| crystal | space group | system | functional | remark | substitution energy [eV] |
|---|---|---|---|---|---|
| YRu2CP | C2/c | Sr substituting for Y, 1 in 6 | DFT (r2SCAN) | - | 1.56 |
| A15 Mo3Ge | - | antimony substitutional on molybdenum (SbMo), 1 of 24 replaced | r²SCAN+SOC | doubtful: it includes the strain energy of another functional's geometry | 3.27 |
| Ca2Rh4AlSi3 | C222 | Sb substituting for Si (4-fold site), 1 in 9 | DFT-PBEsol | doubtful: it relaxed to a cell whose proportions differ from the given one's by over 8% | 0.53 |
| ordered Sr0.125Ca0.875 | Fm-3m | zirconium substitutional on strontium (ZrSr), 1 of 4 replaced | r²SCAN-L | doubtful: it includes the strain energy of another functional's geometry | 1.53 |
| Ruddlesden-Popper Ba2ZrO4 | I4/mmm | lead substitutional on zirconium (PbZr), 1 of 5 replaced | hybrid DFT (HSE06) | doubtful: it includes the strain energy of another functional's geometry | 8.39 |
| strontium copper silicide SrCuSi3 | I4mm | germanium substitutional on silicon (GeSi) (5-fold site), 1 of 27 replaced | DFT (r2SCAN) | - | 0.03 |
| SnGeSi10 | Pmm2 | Co substituting for Si (site 7 of 10), 1 in 20 | DFT (r2SCAN) | - | 1.79 |
| NiSi | Pmmn | Bi substituting for Si, 1 in 16 | BLYP | doubtful: it includes the strain energy of another functional's geometry | 3.08 |